Calculations on the (11-20) surface of HfPo in P63/mmc (7.4 Å film) with DFT (r2SCAN) yield a surface formation energy of 0.5 J/m^2.
Calculations on the (001) surface of TaNb2 in I4/mmm (14.8 Å slab) with MACE-MPA-0 (machine-learned potential) yield a surface formation energy of 2.2 J/m^2.
Calculations on the (110) surface of Nb2W2Mo in Fmm2 (6.5 Å slab) with DFT (r2SCAN) yield a surface formation energy of 3.3 J/m^2.
Calculations on the (0001) surface of Ti2Mo5 in R-3m (6.4 Å slab) with DFT (r2SCAN) yield a surface formation energy of 3.6 J/m^2.